DFT-PBEsol gives SrCaTi2O6 (strontium calcium titanium oxide) (No. 121) a formation energy from the elements of -3.22 eV per atom.

PBE+D3 gives a 2D sheet of Bi3SbTe6 (No. 6) (1-layer-thick film) a formation energy from the elements of -0.16 eV per atom.

optB88-vdW predicts that MoReS4 (molybdenum rhenium sulfide) (No. 51) (remark: doubtful: it includes the strain energy of another functional's geometry) has a formation energy from the elements of -0.74 eV per atom.

DFT (LDA) gives Mg2AsBr (No. 160) (remark: doubtful: it includes the strain energy of another functional's geometry) a formation energy from the elements of -0.84 eV per atom.

PET-OMat-S (machine-learned potential) gives intermetallic Fe2PtPd (No. 47) a formation energy from the elements of -0.16 eV per atom.

DFT-PBEsol predicts that NaLi5CdBr8 (Immm) has a formation energy from the elements of -1.53 eV per atom.

DFT (LDA) gives ScInSi2O7 (No. 5) a formation energy from the elements of -3.06 eV per atom.

DFT-PBEsol predicts that indium bismuthide (No. 129) has a formation energy from the elements of -0.01 eV per atom.

PBE+D3 predicts that alpha-cadmium sulphate (remark: doubtful: it includes the strain energy of another functional's geometry) has a formation energy from the elements of -1.44 eV per atom. Experiment gives it a formation enthalpy of -933.5 kJ/mol, or -1.613 eV/atom (298 K).

DFT-PBEsol predicts that In2Ga4As5Sb (Cm) has a formation energy from the elements of -0.20 eV per atom.

DFT-PBE gives PdTeSe (No. 14) a formation energy from the elements of -0.25 eV per atom.

RPBE predicts that intermetallic InAl3 (No. 194) (remark: doubtful: it includes the strain energy of another functional's geometry) has a formation energy from the elements of 0.19 eV per atom.

SevenNet-0 (machine-learned potential) gives In3PSb2 (No. 44) a formation energy from the elements of -0.12 eV per atom.

PET-OMat-S (machine-learned potential) predicts that TaV3Nb2N6 (P-6) has a formation energy from the elements of -1.06 eV per atom.

DFT-PBEsol predicts that Cd4ZnSe3S2 (Cm) has a formation energy from the elements of -0.61 eV per atom.

PET-MAD-S 1.6 (machine-learned potential) gives Ti3CN2 (No. 71) a formation energy from the elements of -1.72 eV per atom.

PBE+D3(BJ) gives a 2D sheet of Pt2STe (No. 160) (1-layer-thick film) a formation energy from the elements of -0.10 eV per atom.

DFT-PBE predicts that MgZnSn2O6 (R3) has a formation energy from the elements of -1.80 eV per atom.

DFT-PBEsol predicts that V2TaNbO8 (vanadium tantalum niobium oxide) (No. 21) has a formation energy from the elements of -2.60 eV per atom.

PET-OMat-S (machine-learned potential) gives BN (P-6m2) (remark: doubtful: it includes the strain energy of another functional's geometry) a formation energy from the elements of -1.32 eV per atom. In experiments on BN (hexagonal (graphite-like), P63/mmc), the formation enthalpy is -254 kJ/mol.

revPBE gives Au3In (I4/mmm) (remark: doubtful: it includes the strain energy of another functional's geometry) a formation energy from the elements of -0.07 eV per atom.

r2SCAN+rVV10 gives a sheet of SnPb3O4 (I4mm) (1 layer) a formation energy from the elements of -1.23 eV per atom.

PBE+D3(BJ) predicts that a 2D sheet of Bi5SbTe9 (No. 8) (1-layer-thick film) has a formation energy from the elements of -0.12 eV per atom.

PBEsol+D3(BJ) predicts that Al4PAs2Sb (No. 25) has a formation energy from the elements of -0.29 eV per atom.

DFT-PBE predicts that FeB-type hafnium monosilicide (No. 62) (remark: doubtful: it includes the strain energy of another functional's geometry) has a formation energy from the elements of -0.84 eV per atom. Experiment gives HfSi (Pnma) a formation enthalpy of -34 kcal/mol (298 K, listed as formation energy).

SevenNet-0+D3(BJ) (machine-learned potential) gives BST50 (No. 160) a formation energy from the elements of -3.24 eV per atom.

PET-MAD-S 1.6+D3(BJ) (machine-learned potential) predicts that GeSSe (No. 156) has a formation energy from the elements of -0.26 eV per atom.

r2SCAN+rVV10 gives BiGaO3 (bismuth gallium oxide) (No. 161) (remark: doubtful: it includes the strain energy of another functional's geometry) a formation energy from the elements of -1.78 eV per atom.

rVV10 gives a 2D sheet of In2SeS (No. 186) (1-layer-thick film) a formation energy from the elements of -0.47 eV per atom.

DFT-PBEsol predicts that intermetallic Ag2In3 (No. 164) has a formation energy from the elements of 0.00 eV per atom.

DFT-PBEsol gives Li2GaAlO4 (lithium gallium aluminum oxide) (No. 12) a formation energy from the elements of -2.42 eV per atom.

DFT (LDA) predicts that zinc silicate (No. 55) (remark: doubtful: it includes the strain energy of another functional's geometry) has a formation energy from the elements of -2.33 eV per atom. Experimentally, Zn2SiO4 (R-3) has a formation enthalpy of -1636.7 kJ/mol (298 K).